Calculated properties

When the reaction As-As + HF → As-F + H-As of one molecule with one As-As bond in amorphous As2Se3 (at one 2.51 Å bond picked as typical, with the attacked As bonded to 2 Se and 1 As, and the leaving As to 2 Se and 1 As at angles of 94° and 101° to the bond, in the product) is calculated with r2SCAN+rVV10 (remark: a learned potential made the glass), the partial charge of the attacked arsenic from Bader analysis is 0.94 e, the QTAIM charge of the leaving As atom is 0.58 e, the partial charge (Bader) on the molecule's F is -0.70 e and the QTAIM charge of the transferred H atom is -0.24 e.